Relaxed structures from a DFT study of interstitial Ru in Al7BN8 (Cm)

They can include metastable forms and reference structures, such as a clean host or a free molecule. Learned potentials proposed many of the starting structures, and made any amorphous part.

A periodic cell (Al42B6N48Ru, charge +3, net moment 1 μB), relaxed in DD-RSH-CAM with forces of up to 0.23 eV/Å left:
97
Lattice="9.7657 0 0.0055 4.8829 -9.1373 0.0027 -0.0177 0 -10.5579" pbc="T T T"
N 7.991 -9.091 -10.528
Al 9.865 -9.089 -10.524
Al 4.975 -6.103 -10.54
Al 9.723 -6.07 -10.528
N 12.873 -6.072 -10.532
N 8.031 -3.028 -10.467
Al 2.607 -4.475 -9.835
Al 7.215 -4.568 -9.695
N 5.383 -4.515 -9.657
Al 2.538 -1.458 -9.666
Al 7.325 -1.414 -9.719
N 5.449 -7.645 -9.601
Al 7.346 -7.625 -9.62
N 10.366 -7.553 -9.604
Al 12.236 -7.543 -9.621
N 10.402 -4.554 -9.605
N 10.391 -1.572 -9.616
N 5.466 -1.517 -9.618
Ru 9.044 -3.141 -8.593
N 2.968 -4.247 -8.02
N 8.151 -1.32 -8.033
Al 4.839 -4.503 -7.876
N 7.934 -7.654 -7.776
Al 9.825 -7.641 -7.845
Al 4.946 -7.513 -7.821
Al 10.905 -4.668 -7.784
N 7.687 -4.331 -7.753
Al 4.962 -1.463 -7.836
N 3.031 -1.212 -7.795
Al 10.041 -1.212 -7.8
N 12.801 -7.47 -7.697
N 10.455 -9.13 -6.968
Al 7.343 -6.068 -6.961
N 5.488 -5.985 -6.992
N 10.423 -2.976 -7.014
Al 2.56 -2.775 -6.964
Al 7.408 -0.038 -6.961
B 7.393 -8.988 -6.946
N 5.789 -8.939 -6.922
N 10.699 -6.234 -6.892
N 5.633 -3.032 -6.937
B 12.158 -6.568 -6.682
B 7.08 -3.36 -6.73
N 7.889 -9.091 -5.384
N 12.751 -6.17 -5.357
N 7.785 -3.09 -5.4
N 3.089 -3.02 -5.252
Al 9.713 -3.044 -5.294
Al 5 -9.089 -5.209
Al 9.775 -9.121 -5.245
Al 4.888 -6.085 -5.247
N 7.983 -6.07 -5.247
Al 9.843 -6.1 -5.202
Al 4.947 -3.023 -5.172
N 8.009 -0.017 -5.232
Al 2.468 -4.531 -4.377
N 10.357 -4.535 -4.394
Al 2.475 -1.51 -4.364
N 10.352 -1.538 -4.395
Al 12.242 -7.701 -4.278
N 5.499 -7.566 -4.319
Al 7.375 -7.566 -4.333
N 10.368 -7.627 -4.312
N 5.459 -4.582 -4.329
Al 7.331 -4.63 -4.297
N 5.487 -1.482 -4.335
Al 7.348 -1.493 -4.341
Al 4.96 -7.611 -2.55
Al 9.833 -4.582 -2.613
Al 4.951 -4.542 -2.551
N 3.045 -1.612 -2.553
Al 4.968 -1.496 -2.563
Al 9.823 -1.471 -2.618
N 12.801 -7.733 -2.485
Al 9.823 -7.575 -2.54
N 7.909 -7.449 -2.487
N 7.919 -4.683 -2.487
N 3.039 -4.422 -2.545
N 7.921 -1.396 -2.506
N 10.623 -3.021 -1.868
B 2.498 -2.985 -1.822
Al 7.377 -9.114 -1.698
N 10.587 -9.101 -1.709
B 12.215 -9.075 -1.7
N 5.706 -6.077 -1.713
B 7.326 -6.091 -1.708
N 10.415 -6.052 -1.683
Al 12.252 -6.075 -1.707
N 5.568 -3.019 -1.712
Al 7.399 -3.03 -1.695
N 0.658 -0.001 -1.7
N 2.983 -2.953 -0.25
N 12.738 -9.071 -0.161
Al 10.059 -3.045 -0.173
N 7.842 -6.071 -0.086
Al 14.624 -9.133 0.008
Al 4.882 -2.988 -0.033

A periodic cell (Al42B6N48Ru, charge +2), relaxed in DD-RSH-CAM with forces of up to 0.18 eV/Å left:
97
Lattice="9.7657 0 0.0055 4.8829 -9.1373 0.0027 -0.0177 0 -10.5579" pbc="T T T"
N 7.995 -9.093 -10.523
Al 9.872 -9.095 -10.521
Al 4.981 -6.095 -10.538
Al 9.723 -6.065 -10.528
N 12.877 -6.074 -10.536
N 8.025 -3.031 -10.493
Al 9.727 -0.001 -10.541
Al 2.597 -4.474 -9.835
N 5.388 -4.514 -9.66
Al 2.531 -1.462 -9.66
Al 7.353 -1.431 -9.704
N 5.451 -7.639 -9.6
Al 7.348 -7.622 -9.617
N 10.366 -7.555 -9.605
Al 12.238 -7.545 -9.622
N 10.426 -4.567 -9.641
Al 7.235 -4.543 -9.642
N 10.397 -1.56 -9.624
N 5.48 -1.517 -9.619
Ru 9.095 -3.124 -8.631
N 2.958 -4.252 -8.019
N 8.153 -1.292 -8.026
Al 4.842 -4.505 -7.879
N 7.931 -7.656 -7.771
Al 9.822 -7.634 -7.844
Al 4.942 -7.52 -7.819
Al 10.854 -4.64 -7.798
Al 4.969 -1.464 -7.837
N 3.044 -1.211 -7.794
Al 10.028 -1.224 -7.798
N 12.795 -7.458 -7.698
N 7.659 -4.377 -7.742
N 10.452 -9.122 -6.968
B 7.392 -8.99 -6.951
Al 7.345 -6.055 -6.957
N 5.476 -5.997 -6.986
N 10.439 -2.958 -6.989
Al 2.553 -2.776 -6.965
Al 7.408 -0.031 -6.967
N 5.791 -8.947 -6.925
N 10.69 -6.219 -6.897
N 5.624 -3.029 -6.94
B 7.082 -3.39 -6.768
B 12.152 -6.545 -6.693
N 7.888 -9.094 -5.377
N 12.744 -6.166 -5.355
N 7.781 -3.099 -5.404
Al 9.709 -3.046 -5.302
Al 5.001 -9.093 -5.213
Al 9.773 -9.121 -5.249
Al 4.883 -6.088 -5.249
N 7.98 -6.081 -5.233
Al 9.839 -6.098 -5.205
N 3.094 -3.02 -5.247
Al 4.952 -3.024 -5.18
N 8.009 -0.015 -5.232
Al 2.464 -4.529 -4.378
N 10.354 -4.537 -4.388
Al 2.472 -1.513 -4.363
Al 7.351 -1.502 -4.351
N 10.349 -1.538 -4.389
Al 12.239 -7.701 -4.282
N 5.494 -7.569 -4.315
Al 7.37 -7.57 -4.328
N 10.365 -7.628 -4.312
N 5.458 -4.585 -4.33
Al 7.333 -4.628 -4.3
N 5.488 -1.481 -4.337
Al 9.833 -4.581 -2.608
Al 4.95 -4.543 -2.552
N 3.047 -1.609 -2.552
Al 4.97 -1.498 -2.566
Al 9.822 -1.473 -2.614
N 12.801 -7.733 -2.491
Al 4.959 -7.611 -2.545
Al 9.821 -7.579 -2.54
N 7.909 -7.453 -2.484
N 7.919 -4.686 -2.488
N 3.038 -4.424 -2.545
N 7.92 -1.393 -2.513
N 10.626 -3.02 -1.862
B 2.498 -2.982 -1.811
Al 7.379 -9.114 -1.691
N 10.587 -9.105 -1.71
B 12.217 -9.081 -1.698
N 5.707 -6.077 -1.713
B 7.327 -6.085 -1.695
N 10.415 -6.059 -1.688
Al 12.253 -6.076 -1.707
N 5.566 -3.019 -1.719
Al 7.399 -3.032 -1.688
N 0.658 0.001 -1.697
N 2.997 -2.95 -0.25
N 12.739 -9.076 -0.163
Al 10.04 -3.046 -0.168
N 7.839 -6.063 -0.079
Al 4.891 -2.99 -0.03

A periodic cell (Al42B6N48Ru, charge +1, net moment 1 μB), relaxed in DD-RSH-CAM with forces of up to 0.22 eV/Å left:
97
Lattice="9.7657 0 0.0055 4.8829 -9.1373 0.0027 -0.0177 0 -10.5579" pbc="T T T"
Al 4.921 -3.046 -10.553
Al 9.908 -9.12 -10.535
Al 5.025 -6.11 -10.538
N 8.043 -3.046 -10.528
Al 7.398 -4.667 -9.799
Al 7.399 -1.426 -9.798
Al 2.56 -4.585 -9.704
N 10.477 -4.604 -9.731
Al 2.56 -1.508 -9.704
N 10.477 -1.488 -9.731
Al 7.395 -7.677 -9.638
N 5.509 -7.647 -9.622
N 10.392 -7.582 -9.62
Al 12.278 -7.552 -9.636
N 5.521 -4.55 -9.616
N 5.522 -1.542 -9.617
N 8.144 -5.035 -8.128
N 8.146 -1.055 -8.128
Al 9.982 -4.755 -7.986
Al 9.984 -1.336 -7.986
Al 4.957 -7.581 -7.852
Al 9.841 -7.649 -7.85
N 7.939 -7.861 -7.774
N 12.82 -7.368 -7.772
N 3.019 -4.648 -7.812
Al 4.954 -4.596 -7.84
Ru 8.056 -3.045 -7.77
Al 4.954 -1.496 -7.84
N 3.021 -1.448 -7.814
N 10.161 -3.046 -7.087
N 5.767 -9.089 -6.988
B 7.366 -9.12 -6.98
Al 12.277 -8.996 -6.991
Al 7.394 -6.233 -6.994
N 5.56 -6.08 -6.981
N 10.648 -6.14 -6.986
B 12.249 -6.106 -6.98
Al 2.419 -3.046 -7.017
N 5.56 -0.012 -6.982
N 5.706 -3.045 -6.863
B 7.083 -3.047 -6.222
N 12.757 -6.077 -5.397
N 2.992 -0.015 -5.403
Al 4.998 -9.134 -5.262
Al 9.761 -9.133 -5.268
Al 4.878 -6.096 -5.271
N 7.997 -6.087 -5.253
Al 9.881 -6.095 -5.26
N 3.021 -3.046 -5.273
N 7.997 -0.005 -5.254
Al 9.697 -3.046 -5.235
Al 4.866 -3.046 -5.13
N 7.766 -3.046 -4.962
N 5.501 -7.594 -4.369
Al 7.379 -7.608 -4.376
N 10.383 -7.635 -4.366
Al 12.262 -7.621 -4.374
Al 2.46 -4.551 -4.363
N 10.35 -4.544 -4.372
Al 2.46 -1.541 -4.363
N 10.35 -1.548 -4.372
N 5.444 -4.605 -4.32
N 5.444 -1.487 -4.319
Al 7.317 -4.712 -4.207
Al 7.316 -1.379 -4.208
N 12.818 -7.722 -2.552
Al 4.968 -7.62 -2.593
Al 9.851 -7.609 -2.59
N 7.935 -7.507 -2.555
Al 9.855 -4.593 -2.573
Al 9.855 -1.499 -2.573
N 7.936 -4.746 -2.455
Al 4.939 -4.566 -2.537
N 3.032 -4.431 -2.53
N 3.032 -1.661 -2.53
Al 4.939 -1.525 -2.537
N 7.936 -1.345 -2.455
N 10.608 -3.046 -1.762
N 5.571 -9.123 -1.74
Al 7.403 -9.134 -1.711
N 10.604 -9.127 -1.731
B 12.257 -9.089 -1.717
N 5.721 -6.102 -1.734
B 7.375 -6.14 -1.72
N 10.454 -6.106 -1.738
Al 12.286 -6.095 -1.708
B 2.477 -3.046 -1.747
N 5.575 -3.045 -1.714
Al 7.412 -3.046 -1.708
N 12.776 -9.053 -0.21
N 7.893 -6.177 -0.213
N 3.052 -3.046 -0.163
Al 4.915 -9.12 -0.031
Al 9.798 -6.11 -0.029
N 12.949 -6.091 0.008
Al 9.959 -3.046 -0.004
N 3.184 -0.001 0.002

A periodic cell (Al42B6N48Ru), relaxed in DD-RSH-CAM with forces of up to 0.16 eV/Å left:
97
Lattice="9.7657 0 0.0055 4.8829 -9.1373 0.0027 -0.0177 0 -10.5579" pbc="T T T"
N 8.046 -9.134 -10.547
Al 9.907 -9.118 -10.531
Al 5.023 -6.112 -10.534
N 12.928 -6.095 -10.544
Al 4.922 -3.046 -10.548
N 8.045 -3.045 -10.525
Al 9.94 -3.046 -10.544
Al 7.396 -4.674 -9.779
Al 7.397 -1.417 -9.778
Al 2.56 -4.587 -9.687
N 10.483 -4.601 -9.72
Al 2.56 -1.505 -9.686
N 10.482 -1.491 -9.72
Al 7.397 -7.665 -9.628
N 5.508 -7.646 -9.619
N 10.391 -7.582 -9.617
Al 12.28 -7.565 -9.625
N 5.515 -4.553 -9.617
N 5.515 -1.539 -9.618
N 8.164 -5.136 -8.185
N 8.167 -0.957 -8.183
Al 9.938 -4.731 -7.969
Al 9.941 -1.36 -7.969
Ru 8 -3.046 -7.863
N 7.935 -7.882 -7.765
Al 4.951 -7.597 -7.847
Al 9.835 -7.633 -7.845
N 12.816 -7.347 -7.763
N 3.031 -4.644 -7.804
Al 4.965 -4.589 -7.829
N 3.033 -1.453 -7.806
Al 4.964 -1.504 -7.829
N 10.198 -3.046 -7.077
N 5.772 -9.105 -6.985
Al 12.281 -8.991 -6.999
Al 7.398 -6.238 -7.002
N 5.561 -6.089 -6.979
N 10.653 -6.122 -6.983
B 12.248 -6.088 -6.985
Al 2.408 -3.047 -7.011
B 2.483 0.001 -6.986
N 5.562 -0.003 -6.98
N 5.687 -3.044 -6.864
B 7.139 -3.046 -6.281
N 12.761 -6.071 -5.385
N 2.995 -0.021 -5.392
Al 9.763 -9.133 -5.268
Al 4.88 -6.096 -5.27
N 8 -6.09 -5.255
Al 9.885 -6.09 -5.262
N 3.031 -3.046 -5.266
Al 9.688 -3.046 -5.258
Al 0.119 -0.002 -5.267
N 8 -0.002 -5.256
Al 4.884 -3.046 -5.148
N 7.773 -3.046 -4.973
N 5.502 -7.597 -4.366
Al 7.381 -7.609 -4.38
N 10.384 -7.632 -4.364
Al 12.263 -7.62 -4.377
Al 2.462 -4.546 -4.359
N 10.351 -4.541 -4.367
N 10.351 -1.55 -4.368
Al 2.461 -1.546 -4.359
N 5.449 -4.605 -4.319
N 5.449 -1.486 -4.319
Al 7.323 -4.699 -4.225
Al 7.324 -1.393 -4.224
N 12.814 -7.718 -2.555
Al 4.964 -7.623 -2.59
Al 9.848 -7.607 -2.588
N 7.932 -7.511 -2.558
Al 9.853 -4.591 -2.571
Al 9.854 -1.501 -2.571
N 7.933 -4.743 -2.463
Al 4.941 -4.567 -2.54
N 3.033 -4.431 -2.522
N 3.033 -1.659 -2.522
Al 4.941 -1.526 -2.54
N 7.934 -1.349 -2.463
N 10.607 -3.046 -1.753
N 5.566 -9.124 -1.732
Al 7.399 -9.134 -1.704
N 10.598 -9.126 -1.733
B 12.256 -9.09 -1.72
N 5.715 -6.103 -1.736
B 7.374 -6.14 -1.724
N 10.449 -6.104 -1.729
Al 12.283 -6.095 -1.701
B 2.477 -3.046 -1.733
N 5.574 -3.046 -1.713
Al 7.412 -3.046 -1.702
N 12.768 -9.054 -0.23
N 7.885 -6.176 -0.232
N 3.054 -3.046 -0.159
Al 4.907 -9.129 -0.014
Al 9.79 -6.1 -0.011

A periodic cell (Al42B6N48Ru, charge -1, net moment 1 μB), relaxed in DD-RSH-CAM with forces of up to 0.14 eV/Å left:
97
Lattice="9.7657 0 0.0055 4.8829 -9.1373 0.0027 -0.0177 0 -10.5579" pbc="T T T"
N 8.04 -9.124 -10.541
Al 9.9 -9.112 -10.526
Al 5.017 -6.118 -10.53
Al 9.762 -6.085 -10.544
N 12.923 -6.106 -10.538
Al 4.919 -3.046 -10.545
Al 9.946 -3.046 -10.535
Al -0.003 -0.006 -10.55
Al 7.382 -4.659 -9.782
Al 7.383 -1.434 -9.78
Al 2.57 -4.591 -9.669
N 10.499 -4.595 -9.711
Al 2.57 -1.501 -9.669
N 10.499 -1.497 -9.712
N 5.506 -7.648 -9.616
Al 7.397 -7.648 -9.62
N 10.389 -7.581 -9.613
Al 12.28 -7.58 -9.618
N 5.498 -4.558 -9.625
N 5.498 -1.534 -9.624
N 8.192 -5.189 -8.232
N 8.194 -0.906 -8.229
Ru 7.988 -3.048 -7.994
Al 9.937 -4.673 -7.949
Al 9.939 -1.42 -7.948
N 7.934 -7.891 -7.759
Al 4.95 -7.613 -7.842
Al 9.834 -7.616 -7.84
N 12.815 -7.339 -7.757
N 3.054 -4.65 -7.794
Al 4.978 -4.577 -7.817
Al 4.977 -1.515 -7.817
N 3.054 -1.444 -7.795
N 5.772 -9.122 -6.986
N 10.45 -9.134 -6.976
Al 12.287 -8.996 -7.013
Al 7.404 -6.233 -7.016
N 5.567 -6.095 -6.978
N 10.654 -6.105 -6.982
B 12.251 -6.074 -6.988
Al 2.466 -3.047 -6.973
N 10.354 -3.046 -7.014
B 2.485 -0.016 -6.992
N 5.573 -3.044 -6.804
B 7.09 -3.046 -6.4
N 12.761 -6.066 -5.375
N 2.996 -0.026 -5.382
Al 9.764 -9.136 -5.267
Al 4.881 -6.094 -5.269
N 8.001 -6.092 -5.265
Al 9.886 -6.085 -5.265
Al 9.697 -3.046 -5.277
Al 0.12 -0.007 -5.27
N 8.001 0.001 -5.265
N 3.038 -3.046 -5.213
Al 4.877 -3.045 -5.106
N 7.76 -3.046 -5.058
N 5.501 -7.6 -4.365
Al 7.38 -7.608 -4.385
N 10.383 -7.629 -4.362
Al 12.263 -7.621 -4.382
N 10.343 -4.544 -4.353
N 10.343 -1.548 -4.353
Al 7.329 -4.678 -4.26
N 5.454 -4.615 -4.304
Al 2.454 -4.546 -4.343
Al 2.453 -1.546 -4.344
N 5.454 -1.476 -4.303
Al 7.329 -1.413 -4.26
N 12.808 -7.716 -2.558
Al 4.959 -7.627 -2.588
Al 9.842 -7.602 -2.585
N 7.926 -7.513 -2.562
Al 9.844 -4.589 -2.564
Al 9.845 -1.503 -2.564
N 7.926 -4.741 -2.488
Al 4.942 -4.573 -2.534
N 3.033 -4.437 -2.507
N 3.032 -1.654 -2.507
Al 4.942 -1.519 -2.533
N 7.927 -1.35 -2.487
N 5.557 -9.126 -1.719
Al 7.391 -9.132 -1.694
N 10.591 -9.119 -1.73
B 12.25 -9.091 -1.728
N 5.708 -6.109 -1.734
B 7.367 -6.138 -1.731
N 10.439 -6.103 -1.716
Al 12.273 -6.097 -1.691
B 2.475 -3.046 -1.721
N 5.571 -3.045 -1.713
Al 7.411 -3.046 -1.723
N 10.611 -3.046 -1.748
N 12.759 -9.064 -0.244
N 7.875 -6.166 -0.248
N 3.056 -3.046 -0.151
N 8.077 -3.046 -0.015

A periodic cell (Al42B6N48Ru, charge -2), relaxed in DD-RSH-CAM with forces of up to 0.18 eV/Å left:
97
Lattice="9.7657 0 0.0055 4.8829 -9.1373 0.0027 -0.0177 0 -10.5579" pbc="T T T"
Al 9.875 -9.126 -10.551
Al 4.996 -6.075 -10.531
Al 9.752 -6.105 -10.546
N 12.891 -6.096 -10.524
N 7.98 -3.028 -10.539
Al 2.452 -1.538 -9.793
N 5.509 -7.636 -9.669
Al 7.397 -7.567 -9.725
N 10.42 -7.604 -9.658
N 5.454 -1.544 -9.654
Al 7.331 -1.541 -9.664
N 10.346 -1.537 -9.702
Al 12.274 -7.596 -9.642
Al 2.47 -4.622 -9.638
N 10.352 -4.6 -9.625
N 5.479 -4.531 -9.632
Al 7.36 -4.509 -9.624
N 8.094 -7.204 -8.086
N 2.953 -1.632 -7.987
Al 4.998 -7.631 -7.885
Al 4.945 -4.575 -7.861
Al 9.738 -1.661 -7.947
Al 4.922 -1.495 -7.858
Al 9.876 -7.6 -7.838
N 12.849 -7.491 -7.805
N 3.045 -4.742 -7.805
Al 9.807 -4.613 -7.848
N 7.889 -4.319 -7.779
N 7.876 -1.668 -7.833
B 2.233 -0.557 -7.184
N 0.68 -0.169 -7.158
N 5.539 -6.087 -7.008
N 10.663 -6.084 -7.003
B 12.258 -6.088 -6.995
Al 7.374 -5.95 -6.992
Al 2.476 -3.151 -6.988
N 10.409 -3.095 -7.01
N 5.679 -3.036 -7.025
B 7.331 -3.007 -7.037
N 5.618 -0.027 -7.027
Al 7.435 -0.004 -6.987
Ru 7.864 -8.302 -6.21
N 12.799 -6.059 -5.412
N 7.889 -3.005 -5.415
Al 5.129 -9.118 -5.291
N 12.979 -9.117 -5.262
Al 4.905 -6.061 -5.284
Al 9.926 -6.119 -5.261
N 3.145 -3.019 -5.266
Al 5.034 -3.01 -5.264
Al 9.78 -3.04 -5.286
Al 9.805 -9.066 -5.188
N 8.041 -6.036 -5.226
Al 12.364 -7.622 -4.358
N 5.521 -4.562 -4.366
Al 2.514 -4.531 -4.371
Al 7.404 -4.532 -4.366
N 10.404 -4.536 -4.369
N 5.579 -1.506 -4.366
Al 7.429 -1.458 -4.378
N 10.41 -1.546 -4.364
N 10.533 -7.565 -4.312
N 5.43 -7.534 -4.301
N 8.135 -9.066 -4.204
Al 2.526 -1.566 -4.25
Al 7.306 -7.432 -4.107
Al 9.825 -7.587 -2.606
Al 9.851 -4.579 -2.592
Al 4.971 -4.541 -2.586
Al 4.938 -1.518 -2.619
Al 9.872 -1.507 -2.585
N 12.822 -7.753 -2.473
Al 4.946 -7.604 -2.529
N 7.941 -4.603 -2.535
N 3.058 -4.491 -2.537
N 7.953 -1.362 -2.518
N 7.914 -7.274 -2.356
N 3.033 -1.809 -2.416
Al 7.448 -9.116 -1.846
N 5.592 -9.129 -1.743
N 10.587 -9.13 -1.746
B 12.239 -9.119 -1.728
N 10.435 -6.08 -1.704
Al 12.266 -6.104 -1.694
N 5.7 -6.045 -1.712
B 2.487 -3.079 -1.702
N 10.589 -3.067 -1.739
N 5.555 -3.024 -1.726
Al 7.389 -3 -1.716
B 7.372 -6.023 -1.648
N 7.871 -5.993 -0.14
N 2.984 -3.115 -0.142
N 7.889 -0.005 -0.128
N 8.012 -9.125 -0.028
Al 9.869 -3.08 -0.012
Al 4.88 -3.046 -0.019
Al 0.029 -0.006 -0.03

A periodic cell (Al42B6N48Ru, charge +4, net moment 2 μB), relaxed in HSE06 with forces of up to 0.20 eV/Å left:
97
Lattice="9.7657 0 0.0055 4.8829 -9.1373 0.0027 -0.0177 0 -10.5579" pbc="T T T"
Al 9.71 -6.059 -10.545
Al 9.71 -0.049 -10.545
N 7.971 -3.055 -10.405
Al 2.72 -4.62 -9.777
Al 2.722 -1.49 -9.779
N 5.323 -4.565 -9.675
Al 7.18 -4.609 -9.697
N 5.324 -1.542 -9.675
Al 7.181 -1.501 -9.698
N 5.455 -7.691 -9.608
Al 7.333 -7.642 -9.623
N 10.338 -7.555 -9.605
Al 12.216 -7.605 -9.62
N 10.443 -4.561 -9.623
N 10.443 -1.546 -9.623
Ru 9.05 -3.054 -8.696
N 2.976 -4.559 -7.953
N 2.977 -1.556 -7.957
Al 4.874 -4.575 -7.864
Al 4.874 -1.534 -7.864
Al 9.806 -7.692 -7.843
Al 4.923 -7.554 -7.846
Al 10.856 -4.784 -7.821
N 7.738 -4.303 -7.828
N 7.737 -1.806 -7.829
Al 1.093 -1.325 -7.827
N 7.905 -7.653 -7.72
N 12.787 -7.594 -7.718
N 10.448 -3.054 -7.1
N 5.518 -6.043 -7.007
Al 7.369 -5.966 -6.967
Al 2.683 -3.055 -6.969
N 5.547 -3.054 -6.99
B 7.131 -3.054 -6.971
N 5.518 -0.065 -7.007
Al 7.368 -0.143 -6.968
N 5.797 -8.929 -6.896
N 10.679 -6.316 -6.894
B 7.278 -8.627 -6.715
B 12.162 -6.615 -6.716
N 7.87 -9.034 -5.387
N 12.754 -6.211 -5.385
N 7.788 -3.054 -5.423
Al 9.777 -9.132 -5.262
Al 4.894 -6.113 -5.265
N 7.982 -6.059 -5.251
Al 9.694 -3.054 -5.346
N 7.982 -0.049 -5.251
Al 4.955 -9.121 -5.212
Al 9.838 -6.125 -5.209
N 3.105 -3.054 -5.242
Al 4.983 -3.054 -5.206
Al 2.464 -4.579 -4.404
N 5.472 -4.611 -4.357
N 10.354 -4.548 -4.43
N 10.354 -1.559 -4.429
Al 2.463 -1.529 -4.404
N 5.473 -1.497 -4.357
Al 12.237 -7.729 -4.293
N 5.483 -7.596 -4.324
N 10.365 -7.649 -4.321
Al 7.354 -7.516 -4.295
Al 7.345 -4.582 -4.343
Al 7.346 -1.526 -4.343
Al 4.942 -7.649 -2.557
Al 9.826 -7.596 -2.553
Al 4.972 -4.579 -2.587
Al 9.813 -4.605 -2.638
N 3.045 -4.456 -2.581
N 3.044 -1.653 -2.581
Al 4.971 -1.528 -2.586
Al 9.814 -1.503 -2.638
N 12.792 -7.788 -2.486
N 7.91 -7.458 -2.488
N 7.91 -4.701 -2.495
N 7.911 -1.407 -2.494
B 2.489 -3.056 -1.983
N 10.635 -3.054 -1.94
Al 7.363 -9.129 -1.732
N 10.591 -9.133 -1.734
N 5.708 -6.111 -1.737
B 7.321 -6.107 -1.728
N 10.41 -6.069 -1.697
Al 12.246 -6.117 -1.729
N 5.574 -3.054 -1.728
Al 7.428 -3.055 -1.676
N 0.644 -0.038 -1.703
B 7.322 -0.002 -1.728
N 2.904 -3.055 -0.265
Al 10.622 -3.054 -0.158
N 7.827 -6.089 -0.088
Al 4.858 -3.054 -0.078
N 7.827 -0.021 -0.089
N 8.021 -9.072 -0.012
Al 9.886 -9.069 -0.013
Al 5.003 -6.177 -0.016
N 12.903 -6.173 -0.01

A periodic cell (Al42B6N48Ru, charge +4, net moment 2 μB), relaxed in DD-RSH-CAM with forces of up to 0.12 eV/Å left:
97
Lattice="9.7657 0 0.0055 4.8829 -9.1373 0.0027 -0.0177 0 -10.5579" pbc="T T T"
Al 9.71 -6.057 -10.544
Al 9.71 -0.051 -10.544
N 7.958 -3.054 -10.39
Al 2.731 -4.62 -9.774
Al 2.732 -1.49 -9.78
N 5.316 -4.569 -9.676
Al 7.171 -4.609 -9.697
N 5.316 -1.54 -9.679
Al 7.171 -1.5 -9.698
N 5.454 -7.691 -9.609
Al 7.332 -7.641 -9.624
N 10.336 -7.555 -9.606
Al 12.214 -7.605 -9.622
N 10.442 -4.557 -9.619
N 10.443 -1.55 -9.618
Ru 9.046 -3.054 -8.694
N 2.976 -4.563 -7.953
N 2.982 -1.565 -7.963
Al 4.874 -4.579 -7.864
Al 4.876 -1.532 -7.865
Al 9.809 -7.69 -7.842
Al 4.926 -7.557 -7.845
Al 10.868 -4.785 -7.826
N 7.729 -4.3 -7.835
N 7.728 -1.809 -7.836
Al 1.111 -1.325 -7.83
N 7.907 -7.649 -7.716
N 12.79 -7.598 -7.715
N 10.448 -3.055 -7.11
N 5.519 -6.045 -7.007
Al 7.369 -5.961 -6.966
Al 2.686 -3.058 -6.975
N 5.537 -3.055 -6.992
B 7.121 -3.054 -6.979
N 5.518 -0.064 -7.007
Al 7.369 -0.147 -6.967
N 5.806 -8.931 -6.899
N 10.685 -6.314 -6.895
B 7.282 -8.622 -6.71
B 12.166 -6.616 -6.713
N 7.873 -9.031 -5.383
N 12.757 -6.213 -5.381
N 7.788 -3.054 -5.423
Al 9.777 -9.131 -5.262
Al 4.896 -6.113 -5.264
Al 9.693 -3.054 -5.348
N 7.983 -0.05 -5.251
Al 4.958 -9.122 -5.213
N 7.983 -6.057 -5.25
Al 9.84 -6.123 -5.21
N 3.103 -3.053 -5.246
Al 4.98 -3.053 -5.208
Al 2.462 -4.576 -4.404
N 5.471 -4.609 -4.358
N 10.354 -4.548 -4.429
N 10.354 -1.559 -4.429
Al 2.461 -1.531 -4.404
N 5.471 -1.498 -4.358
Al 12.236 -7.731 -4.294
N 5.483 -7.597 -4.325
N 10.366 -7.648 -4.322
Al 7.353 -7.513 -4.295
Al 7.344 -4.58 -4.346
Al 7.344 -1.527 -4.346
Al 4.942 -7.651 -2.558
Al 9.827 -7.594 -2.555
Al 4.974 -4.578 -2.588
Al 9.815 -4.604 -2.636
N 3.047 -4.455 -2.583
N 3.046 -1.652 -2.583
Al 4.973 -1.53 -2.588
Al 9.815 -1.504 -2.636
N 12.791 -7.785 -2.488
N 7.91 -7.46 -2.49
N 7.911 -4.697 -2.496
N 7.912 -1.411 -2.496
B 2.492 -3.056 -1.983
N 10.638 -3.053 -1.933
Al 7.359 -9.128 -1.731
N 10.589 -9.131 -1.734
N 5.706 -6.112 -1.736
B 7.319 -6.11 -1.728
N 10.409 -6.068 -1.696
Al 12.243 -6.117 -1.728
N 5.573 -3.054 -1.728
Al 7.426 -3.054 -1.673
N 0.643 -0.038 -1.702
B 7.32 -0.001 -1.729
N 2.905 -3.056 -0.256
N 7.827 -6.087 -0.083
Al 4.857 -3.055 -0.079
Al 10.644 -3.055 -0.15
N 7.827 -0.021 -0.084
N 8.019 -9.071 -0.013
Al 9.882 -9.068 -0.014
Al 4.999 -6.178 -0.016
N 12.901 -6.173 -0.01
